Simulation summary

Task: estimate the WC result for Pb<sub>3</sub>Sn intermetallic (C2/m).
Answer: electronic DOS g(E<sub>F</sub>) 0.515 states/eV per atom

Q: What does PET-MAD-S 1.6 (machine-learned potential) give for 18R-ZnS (R3m) (-0.5% uniaxial strain along [0001])?
A: The energy difference ΔE with respect to the unstrained lattice is 0.175 meV atom⁻¹ and the σ<sub>uniaxial</sub> (tensile > 0) is -0.586 GPa.

Task: estimate the DFT-PBEsol result for ordered CdTe<sub>0.25</sub>Se<sub>0.75</sub> (P-43m) (with the lattice vectors of Hg<sub>4</sub>TeSe<sub>3</sub>).
Answer: ⟨d<sub>NN</sub>⟩ 2.688 Å and average of the 4 shortest interatomic distances from the Cd site 2.703 Å

Q: What does PBE+D3(BJ) give for Ge<sub>3</sub>S<sub>5</sub>Se (P3m1) (remark: without LO-TO splitting)?
A: The top zone-centre optical mode is 397 cm⁻¹.